| Formula | Symmetry | System | Method | Remark | Result |
|---|---|---|---|---|---|
| 8-formula-unit BaTiO₃ perovskite supercell with 4 Hf substituted for Ti | - | one SQS supercell, zero stress, Cc symmetry, apc ≤ bpc ≤ cpc | LDA | the same calculation in PBEsol on the r2SCAN+rVV10 structure missed its lab check | electronic dielectric constant along a 5.33; high-frequency dielectric constant along b 5.30; optical-frequency dielectric constant for E ∥ c 5.30 |
| bare Ru(0001) slab | - | (ethylcyclopentadienyl)(pyrrolyl)ruthenium adsorbed on a full inhibitor layer of butanethiol (bound by BuSH → C4H9S* + ½ H2; 5.7 per nm²), less one molecule per cell,, 1.57 nm² periodic slab model | r²SCAN+rVV10 | not checked against measurements | non-dissociative adsorption energy (negative if bound) -0.64 eV |
| a-InGaZnO₄ | - | O atom (bonded to 2 In and 1 Ga; 3.45 Å from the defect) at an O vacancy holding one H (charge -1; as H on metal; the missing O was bonded to 2 In and 1 Zn; nearest metals In at 1.9 Å, Zn at 2.2 Å, In at 2.2 Å, Ga at 3.3 Å and Ga at 3.6 Å) | r2SCAN | such values missed their lab check; a learned potential made the glass; it may ionize in a larger cell; metals trap two of the electrons, and in HSE06 such forms are almost never as stable as charge +1; includes a lasting rearrangement of the glass | oxygen-17 quadrupolar coupling C_Q 5.34 MHz; electric-field-gradient (EFG) asymmetry η 0.24 |
| Pca2₁ Hf₀.₅Zr₀.₅O₂ with 12.5% B on cation sites, compensated by vacancies on 3.12% of O sites | - | 0 GPa, Hf₁₄Zr₁₄B₄O₆₂ quasirandom supercell, single configuration | r²SCAN+rVV10 | - | density ρ 7.477 g/cc; effective polar vibrational mode frequency 305 cm^-1 |
| amorphous HfO₂ with 6.7 OH/nm² | - | reaction O-H* + Hf(NMe2)4 → O-Hf(NMe2)3* + HNMe2 (Hf(NMe2)4 = tetrakis(dimethylamido)hafnium) at a full inhibitor layer of butanethiol (bound by BuSH + OH* → C4H9S* + H2O; 3.3 per nm²), 10 Pa gas pressure, 1.19 nm² cell | transition-state theory on ωB97M-V//r²SCAN+rVV10 | not checked against measurements; no saddle was found; one patch of a glass that a learned potential made; the products lie above the transition state; with estimated vibrations | log10 of the reactive sticking probability at 250 °C -2.9 |
| In-Ga-Zn oxide (amorphous, 4:2:3 metal atomic ratio) | - | O atom (bonded to 1 In and 3 Zn at 1.98 to 2.16 Å), melt-quench model no. 4, without defects | LAK on r²SCAN geometries | such values missed their lab check; a learned potential made the glass; the sign means little, as η is near 1 | oxygen-17 quadrupolar coupling C_Q -2.15 MHz |
| *NH₃ → *NH₂ + *H on Rh(111) predosed with chlorine to 7.0 atoms nm⁻² | - | periodic surface cell of 1.01 square nanometres | harmonic transition-state theory on r²SCAN+rVV10//rev-vdW-DF2 | the same calculation in rev-vdW-DF2 missed its lab check on clean surfaces' barriers; the slab's lower magnetic state isn't used | log10(k1/s⁻¹), forward step, T = 200 °C -6.2; log10(k1/s⁻¹), forward step, T = 300 °C -2.9; log10(k1/s⁻¹), forward step, T = 400 °C -0.5; log10 of the reverse reaction rate per site in s⁻¹ at unit coverages and 300 °C 5.0; log10 of the reactive sticking coefficient at 300 °C, neglecting site blocking by the layer -9.4 |
| 180° wall between polar domains on the (101̄0) plane of wurtzite Al₀.₆₆₇Zn₀.₁₆₇Hf₀.₁₆₇N | - | IDB* zigzag wall, one random alloy configuration, 216-site supercell | r²SCAN+rVV10 | not checked against measurements | domain wall formation energy per unit area 193 mJ/m²; average activation energy per unit wall area for moving a flat domain wall by one step 328 mJ/m² |
| germanium-I | - | nearest-neighbor As(Ge)–C(Ge) pair, at the measured lattice, charge -1, atom: As with 3 Ge at 2.46 to 2.47 Å and 1 C at 3.04 Å, part of the defect | HSE06 ΔSCF on r²SCAN geometries | such values missed their lab check; one k-point can split like atoms by about 0.3 eV | As 3d binding energy minus that of arsenic substituting for germanium in charge state +1 -1.27 eV |
| amorphous SiO2 with 1.4 free OH per nm² | - | etch step (*O)3Si(OH) + HCl(g) → (*O)3SiCl + H2O(g) (HCl replacing OH), at the Si that starts bonded to O at 1.62, O at 1.64, O at 1.64 and O at 1.66 Å, whose 1.62 Å bond breaks, 1.45 nm² cell | r²SCAN+rVV10 | one patch of a glass that a learned potential made; one site of one small amorphous model; other bonds change too; the surface is metastable, as it has a lower form | ZPE correction to the activation energy from the adsorbed state 0.03 eV; zero-point energy correction to the TS energy with respect to the isolated reactants 0.09 eV; zero-point energy correction to the reaction energy from separated reactants to separated products 0.05 eV |
| Si₀.₅Ge₀.₅(100)-(2×1) with one Cl per dimer atom | - | etch step (*Si)2GeCl2 → the surface without it + GeCl2(g) (GeCl2 leaving; once the site has reacted with 1 Cl2), initial bond lengths at one Ge site: Ge–Cl 2.14 and 2.24 Å, Ge–Si 2.37 and 2.46 Å, cell area 1.22 nm² | transition-state theory on RPBE//r²SCAN+rVV10 | r2SCAN+rVV10 missed its lab check on barriers; a lower path may exist; includes the strain of a crowded layer; one random arrangement of the alloy | log10 of the rate coefficient for barrier crossing in s⁻¹ at 25 °C -2.2; log10 of the rate coefficient for barrier crossing in s⁻¹ at 250 °C 4.5; log10 of the rate coefficient for barrier crossing in s⁻¹ at 600 °C 8.1 |
| TiSi2 | Fddd | free-standing 0.43 nm thick (001) film, with a the shortest axis and c the longest, 2 atomic layers, 300 K, current along [1-10] | r2SCAN | not checked against measurements | ballistic conductance per unit width 4.56 G₀/nm; specific ballistic conductance Gb/A 0.830 ×10¹⁵ S/m²; ratio of ballistic conductance per cross-sectional area to that of the bulk 1.33; conductivity relative to bulk at the same constant relaxation time 0.903 |
| W(110) (clean surface) | - | Hf atom (in C8H23HfN4; bonded to 4 N) of reacted Hf(NMe2)4 (split into C8H23HfN4 (on W) and H (on W)), adsorbed at an areal density of 0.88/nm² | r²SCAN ΔSCF on r²SCAN+rVV10 geometries | not checked against measurements; other products may be lower; less sure for a transition metal in a compound | core-level Hf 4f7/2 binding-energy shift (relative to Hf bonded to 4 N in gaseous Hf(NMe2)4, after adding the adsorbate-free surface's work function) -0.12 eV; initial-state part of the Hf 4f7/2 shift (relative to Hf bonded to 4 N in gaseous Hf(NMe2)4, after adding the adsorbate-free surface's work function) 2.26 eV; final-state (screening) part of the Hf 4f7/2 shift (relative to Hf bonded to 4 N in gaseous Hf(NMe2)4, after adding the adsorbate-free surface's work function) -2.38 eV |
| Cl₂ on hydroxylated anatase TiO₂(001) with 4.7 terminal OH per nm² | - | molecularly adsorbed at 0.78 per nm² | ωB97M-V//r²SCAN+rVV10 | not checked against measurements; the real surface's reconstruction is left out | Ead (negative values indicate attraction to the surface) -0.22 eV |
| cubic BAs | F-43m | Ge on As's site, charge -1, no free-carrier scattering | r²SCAN + T-matrix and Boltzmann transport | this method missed its lab check on dopants that give free carriers; the change in the bonds probably reaches beyond the atoms calculated | concentration of defects at which the phonon thermal conductivity at 300 K falls by 10% 1.5e+19 cm^-3; concentration of defects at which the phonon thermal conductivity at 300 K falls by 50% 1.8e+20 cm^-3 |
| gaseous Ru(thd)2 | - | thd: 2,2,6,6-tetramethyl-3,5-heptanedionato | PBE0-D3(BJ) | - | total dipole moment 0.03 D; energy of the highest-lying occupied molecular orbital -5.08 eV; calculated HOMO–LUMO gap 3.28 eV; zero-point vibrational energy 1484.7 kJ mol⁻¹; standard absolute molar entropy, 298 K 814 J/(mol K); harmonic wavenumber of the most intense infrared absorption 1570 cm^-1 |
| gaseous GaFBr2 | - | name: dibromofluorogallium | binary-encounter-Bethe (BEB) theory on Hartree-Fock orbitals with an ωB97M-V threshold | not checked against measurements | total electron ionization cross section at 100 eV 10.2 Å²; total electron ionization cross section at 200 eV 8.26 Å²; total electron ionization cross section at 500 eV 5.04 Å²; total electron ionization cross section at 1000 eV 3.14 Å² |
| bare Si(100) p(2×2) surface with tilted dimers | - | Cl atom (bonded to Si of the surface; one of 2 alike) of reacted WOCl4 (split into Cl2OW (on Si) and 2 × Cl (on Si)), adsorbed at an areal density of 0.85/nm² | HSE06 ΔSCF on r²SCAN+rVV10 geometries | not checked against measurements; other products may be lower | Cl 2p3/2 CLS vs. W-bonded Cl in gas-phase WOCl₄ -2.09 eV |
| interstitial vanadium inside the layer in free-standing monolayer 2H-MoTe2 | - | - | HSE06 | may be a broken-symmetry spin state; such sites, shapes and spins missed their lab check | total spin moment, charge state -2 1 μ_B |
| rock-salt magnesium oxide | - | F–vacancy pair moving on the O sublattice, path: the lowest for long-range travel, charge +1 | PBEsol | not checked against measurements | E_mig 3.75 eV |
| (0001)-oriented β-Si₃N₄ with surface concentrations of 6.0 × 10¹⁴ NH₂/cm² and 6.0 × 10¹⁴ NH/cm² | - | intact adsorbed NbCl5, adsorbed at an areal density of 0.67/nm² | r²SCAN on r²SCAN+rVV10 geometries | - | ΔVL on adsorption with respect to the adsorbate-free substrate 1.11 eV |
| bulk Ga2O3 | C2/m | etch reaction 1/2 Ga2O3(s) + 3 CH3COOH(g) → Ga(CH3COO)3(g) + 1.5 H2O(g) | HSE06-D3(BJ)//r²SCAN+rVV10 | only r2SCAN+rVV10 has a lab check's verdict | ΔE_overall per atom removed 0.47 eV |
| reactant complex of the gas-phase silylation Cu(iPr-amd) + Si2H6 → Cu(SiH3) + SiH3N(C(CH3)(NCH(CH3)2))(CH(CH3)2) | - | singlet; iPr-amd: N,N'-diisopropylacetamidinate | r²SCAN-D4//ωB97X-D3(BJ) | not checked against measurements | enthalpy relative to the separated reactants at 298 K -149.1 kJ mol⁻¹ |
| Ti_Mo defect 1.4 Å below the Mo(100) surface | - | - | r²SCAN+rVV10 on rescaled rev-vdW-DF2 geometries | the same calculation in rev-vdW-DF2 missed its lab check on pure metals | Ti-for-Mo substitution energy vs. solid titanium and molybdenum -0.55 eV; segregation energy relative to the equivalent site 4.6 Å below the surface (negative if this site is favored) 0.00 eV |
| reaction Ni(acac)* → Ni* + acac* on Al/Ni-terminated NiAl(110) | - | acac: acetylacetonate | rev-vdW-DF2 | this method missed its lab check | Ea from the adsorbed reactant 0.67 eV |
| cyclo[C(CHCH)CHCHCHCH]_ad + O_ad → cyclo[C(CHC)CHCHCHCH]_ad + OH_ad on the (111) surface of Ir | - | - | rev-vdW-DF2 | this method missed its lab check | transition-state energy relative to the separately adsorbed reactants 1.39 eV |
| bilayer of MoSSe (S-Mo-Se from the bottom) on MoSSe (Se-Mo-S from the bottom) in AbA AbA stacking | - | atomic planes listed from the bottom, A/B/C for anions and a/b/c for cations | rev-vdW-DF2 | not checked against measurements; sensitive to the choice of valence shells | energy measured from that of the AbA BcB registry 78.61 meV per unit cell; vertical separation between the closest atomic planes of neighboring layers 3.618 Å |
| NbN (niobium nitride) | P6̄m2 | Alᵢ | RPBE on r²SCAN geometries | not checked against measurements | solution energy of Al relative to bulk Al 7.53 eV |
| isolated system of one neutral argon atom and one neutral scandium atom | - | lowest state found, referenced to the free atoms | scalar-relativistic CCSD(T) | not checked against measurements | interatomic potential at 0.5 Å 851.2 eV; interatomic potential at 0.6 Å 517.7 eV; interatomic potential at 0.7 Å 331.2 eV; interatomic potential at 0.8 Å 207.9 eV; interatomic potential at 0.9 Å 131.8 eV; interatomic potential at 1 Å 88.72 eV |
| ordered Hf₀.₅Zr₀.₅O₂ | Pc | V(Hf), polar orthorhombic phase, Hf and Zr in alternate (001) planes, charge -1, spin 1/2, about C1 symmetry, nucleus: Zr with 7 O at 2.05 to 2.33 Å, 4.18 Å from the atom with the most spin | r²SCAN on HSE06 geometries | the state is in doubt; the isotropic part lacks core polarization; in a test radical the isotropic part was over 25% off the all-electron value | ⁹¹Zr dipolar hyperfine term T (A∥ = a_iso + 2T) -0.26 MHz |
| the gas-phase dissociation ZnCl2(OMe2)⁺ → ZnCl(OMe2) + Cl⁺ | - | - | ωB97M-V//ωB97X-D3(BJ) | not checked against measurements | 0 K dissociation energy 7.57 eV |
| [Y(HO₂)₂(H₂O)₅]⁺ = [Y(HO₂)₂(OH)(H₂O)₃] + H₂O + H⁺ (aqueous) | - | ligand, in any protonation state: peroxide | DLPNO-CCSD(T)/CBS//B3LYP-D4 plus ωB97M-V/SMD solvation with no outer waters and a literature proton hydration energy | the same calculation in ωB97M-V/SMD missed its lab check; the method's mean absolute error on like measurements is 4.4 log units | pKa (25 °C) 10.9 |